| Crystal | Space group | Functional | Result |
|---|---|---|---|
| monoclinic Ba(SCN)Cl | No. 11 | r2SCAN+SOC | spin splitting ΔEVB 0.00 meV; α (VB spin splitting) 0.00 eV Å; spin splitting of the conduction band 0.00 meV; k-linear conduction-band spin-splitting coefficient 0.00 eV Å |
| ScAl7N8 | Cm | r2SCAN+SOC | spin splitting ΔEVB 2 meV; spin splitting of the conduction band 0.00 meV |
| orthorhombic Y2GeNbN5 | No. 36 | r2SCAN+SOC | spin splitting ΔEVB 0.00 meV; spin splitting of the conduction band 0.00 meV |
| monoclinic rubidium pentahydrogen diphosphate (RbH5P2O8) | No. 15 | r2SCAN+SOC | spin splitting ΔEVB 0.00 meV; α (VB spin splitting) 0.00 eV Å; spin splitting of the conduction band 0.00 meV; k-linear conduction-band spin-splitting coefficient 0.00 eV Å |
| orthorhombic magnesium borohydride (Mg(BH4)2) | No. 22 | r2SCAN+SOC | spin splitting ΔEVB 0.00 meV; spin splitting of the conduction band 0.00 meV |
| orthorhombic Cs2MgSiS4 | No. 70 | r2SCAN+SOC | spin splitting ΔEVB 0.00 meV; α (VB spin splitting) 0.00 eV Å; spin splitting of the conduction band 0.00 meV; k-linear conduction-band spin-splitting coefficient 0.00 eV Å |
| monoclinic C14H10Br2HgN4S2 | No. 15 | r2SCAN+SOC | spin splitting ΔEVB 0.00 meV; α (VB spin splitting) 0.00 eV Å; spin splitting of the conduction band 0.00 meV; k-linear conduction-band spin-splitting coefficient 0.00 eV Å |
| PbUZrO6 | P-31c | r2SCAN+SOC | spin splitting ΔEVB 0.00 meV; α (VB spin splitting) 0.00 eV Å; spin splitting of the conduction band 0.00 meV; k-linear conduction-band spin-splitting coefficient 0.00 eV Å |
| K4Mg3Cl10 | I4/mmm | r2SCAN+SOC | spin splitting ΔEVB 0.00 meV; α (VB spin splitting) 0.00 eV Å; spin splitting of the conduction band 0.00 meV; k-linear conduction-band spin-splitting coefficient 0.00 eV Å |
| monoclinic RbPaOCl4 | No. 12 | r2SCAN+SOC | spin splitting ΔEVB 0.00 meV; α (VB spin splitting) 0.00 eV Å; spin splitting of the conduction band 0.00 meV; k-linear conduction-band spin-splitting coefficient 0.00 eV Å |
| Li2CaCeCl8 | P-1 | r2SCAN+SOC | spin splitting ΔEVB 0.00 meV; α (VB spin splitting) 0.00 eV Å; spin splitting of the conduction band 0.00 meV; k-linear conduction-band spin-splitting coefficient 0.00 eV Å |
| tetragonal AcBiV2O8 | No. 119 | r2SCAN+SOC | spin splitting ΔEVB 51 meV; spin splitting of the conduction band 30 meV |
| trigonal LaAgZnAs2 | No. 156 | r2SCAN+SOC | spin splitting ΔEVB 0.00 meV; α (VB spin splitting) 0.10 eV Å; spin splitting of the conduction band 7 meV; k-linear conduction-band spin-splitting coefficient 0.43 eV Å |
| AlN | P42/mnm | r2SCAN+SOC | spin splitting ΔEVB 0.00 meV; α (VB spin splitting) 0.00 eV Å; spin splitting of the conduction band 0.00 meV; k-linear conduction-band spin-splitting coefficient 0.00 eV Å |
| triclinic C16H20N4O4 | No. 2 | r2SCAN+SOC | spin splitting ΔEVB 0.00 meV; α (VB spin splitting) 0.00 eV Å; spin splitting of the conduction band 0.00 meV; k-linear conduction-band spin-splitting coefficient 0.00 eV Å |
| triclinic C22H26N4O2S2 | No. 2 | r2SCAN+SOC | spin splitting ΔEVB 0.00 meV; α (VB spin splitting) 0.00 eV Å; spin splitting of the conduction band 0.00 meV; k-linear conduction-band spin-splitting coefficient 0.00 eV Å |
| trigonal Mg2In2Se5 | No. 164 | r2SCAN+SOC | spin splitting ΔEVB 0.00 meV; α (VB spin splitting) 0.00 eV Å; spin splitting of the conduction band 0.00 meV; k-linear conduction-band spin-splitting coefficient 0.00 eV Å |
| monoclinic C14H10Cl4 | No. 4 | r2SCAN+SOC | spin splitting ΔEVB 0.00 meV; spin splitting of the conduction band 0.00 meV |
| orthorhombic Ba2BiScO5 | No. 36 | r2SCAN+SOC | spin splitting ΔEVB 7 meV; α (VB spin splitting) 0.05 eV Å; spin splitting of the conduction band 24 meV; k-linear conduction-band spin-splitting coefficient 0.16 eV Å |
| tetragonal Ba4YCuW2O12 | No. 123 | r2SCAN+SOC | spin splitting ΔEVB 0.00 meV; α (VB spin splitting) 0.00 eV Å; spin splitting of the conduction band 0.00 meV; k-linear conduction-band spin-splitting coefficient 0.00 eV Å |
| rhombohedral InAsF6 | No. 148 | r2SCAN+SOC | spin splitting ΔEVB 0.00 meV; α (VB spin splitting) 0.00 eV Å; spin splitting of the conduction band 0.00 meV; k-linear conduction-band spin-splitting coefficient 0.00 eV Å |
| monoclinic CaAgScS3 | No. 11 | r2SCAN+SOC | spin splitting ΔEVB 0.00 meV; α (VB spin splitting) 0.00 eV Å; spin splitting of the conduction band 0.00 meV; k-linear conduction-band spin-splitting coefficient 0.00 eV Å |
| rhombohedral Rb4CaCl6 | No. 167 | r2SCAN+SOC | spin splitting ΔEVB 0.00 meV; α (VB spin splitting) 0.00 eV Å; spin splitting of the conduction band 0.00 meV; k-linear conduction-band spin-splitting coefficient 0.00 eV Å |
| tetragonal Hf2FePtBi2 | No. 122 | r2SCAN+SOC | spin splitting ΔEVB 0.00 meV; α (VB spin splitting) 0.06 eV Å; spin splitting of the conduction band 0.00 meV; k-linear conduction-band spin-splitting coefficient 0.12 eV Å |
| Na2HfCl6 | R-3 | r2SCAN+SOC | spin splitting ΔEVB 0.00 meV; α (VB spin splitting) 0.00 eV Å; conduction-band split-off energy 0.31 eV; spin splitting of the conduction band 0.00 meV; k-linear conduction-band spin-splitting coefficient 0.00 eV Å |
| trigonal Rb3HCl2 | No. 164 | r2SCAN+SOC | spin splitting ΔEVB 0.00 meV; α (VB spin splitting) 0.00 eV Å; spin splitting of the conduction band 0.00 meV; k-linear conduction-band spin-splitting coefficient 0.00 eV Å |
| orthorhombic K2ZnO2 | No. 72 | r2SCAN+SOC | spin splitting ΔEVB 0.00 meV; α (VB spin splitting) 0.00 eV Å; spin splitting of the conduction band 0.00 meV; k-linear conduction-band spin-splitting coefficient 0.00 eV Å |
| RbLi(BH4)2 | Cmc21 | r2SCAN+SOC | spin splitting ΔEVB 0.00 meV; spin splitting of the conduction band 0.00 meV |
| LuBi2O4Cl | P4/mmm | r2SCAN+SOC | spin splitting ΔEVB 0.00 meV; α (VB spin splitting) 0.00 eV Å; spin splitting of the conduction band 0.00 meV; k-linear conduction-band spin-splitting coefficient 0.00 eV Å |
| Ti2ON2 | P1 | r2SCAN+SOC | spin splitting ΔEVB 0.00 meV; spin splitting of the conduction band 0.00 meV |
| Na3HgAs | P21/m | r2SCAN+SOC | spin splitting ΔEVB 0.00 meV; α (VB spin splitting) 0.00 eV Å; spin splitting of the conduction band 0.00 meV; k-linear conduction-band spin-splitting coefficient 0.00 eV Å |
| monoclinic BaSr3N2H2 | No. 8 | r2SCAN+SOC | spin splitting ΔEVB 34 meV; spin splitting of the conduction band 0.00 meV; k-linear conduction-band spin-splitting coefficient 0.05 eV Å |